DFT results

According to DFT-r2SCAN, NaCaAsO4 [Pnma] has a quadrupole coupling size (Ca) of 2.87 MHz, a highest NQR line (Ca) of 0.616 MHz, a field gradient Vzz (As) of -3.16 ×10²¹ V/m², a field gradient's asymmetry (As) of 0.80, a quadrupole coupling size (As) of 23.8 MHz and a highest NQR line (As) of 13.1 MHz. At the DFT-r2SCAN level, Co2Pd9Au [P4/mmm] shows a states at Fermi level with spin-orbit coupling of 0.92 per eV per atom. According to DFT-r2SCAN, NiRh4Pt7 [P-3m1] has an electrons per atom (filled shells, Ni 3d) of 8.7, a band centre from the Fermi level (filled shells, Ni 3d) of -2.28 eV, an electrons per atom (filled shells, Rh 4d) of 8.2, a band centre from the Fermi level (filled shells, Rh 4d) of -2.78 eV, an electrons per atom (filled shells, Pt 5d) of 8.9 and a band centre from the Fermi level (filled shells, Pt 5d) of -3.70 eV. According to r2SCAN shifted to the HSE06 gap, Gd2Ge2O7 [P-1] has an onset of direct absorption at 1 per μm of 5.61 eV, a calculated onset above band gap of 0.33 eV, an onset of direct absorption at 10 per μm of 6.28 eV, a direct absorption at 589 nm of 0.00 per μm and an efficiency of an ideal solar cell 0.5 μm thick by direct absorption of 0.0 %. According to DFT-r2SCAN, Sr4Ir3C5 [C2/m] has an electrons per atom (filled shells, Ir 5d) of 8.0, a band centre from the Fermi level (filled shells, Ir 5d) of -2.48 eV, an electrons per atom (filled shells, C 2p) of 3.4 and a band centre from the Fermi level (filled shells, C 2p) of -4.54 eV. According to r2SCAN+rVV10 shifted to the HSE06 gap, NaYIn2Br6 [R3] has a refractive index at long wavelengths of 2.00, an electronic permittivity of 3.99, a refractive index at 589 nm of 2.08, a birefringence at long wavelengths of 0.033, a birefringence at 589 nm of 0.038 and a Abbe number of 17. At the DFT-HSE06 level, Tl2BaWF8 [P-1] shows a sizes of the largest moments within atomic spheres (W) of 0.90 μB. At the DFT-r2SCAN level, Sr2Mg6Si3 [P-62m] shows a reflectance (450 nm) of 50 %, a reflectance (550 nm) of 49 %, a reflectance (633 nm) of 46 % and a reflectance (650 nm) of 46 %.